When Se-substituted In2O3 (Ia-3, 1.04% of O atoms replaced, dopant density 4.8×10²⁰ cm⁻³) (periodic array of neutral dopants, at the undoped r2SCAN lattice, no spin-orbit coupling) is calculated with LAK on r2SCAN geometries (remark: not checked against measurements), the ΔE_VBM (doped minus undoped, host cores aligned) is -0.010 eV, the valence-band-edge spectral weight after doping is 94 %, the Se contribution to the valence band maximum is 0.3 %, the E_C(doped) − E_C(undoped) with the host cores aligned is 0.047 eV, the unfolded weight at the conduction band edge E_c is 98 % and the selenium character of the conduction band edge is 0.6 %.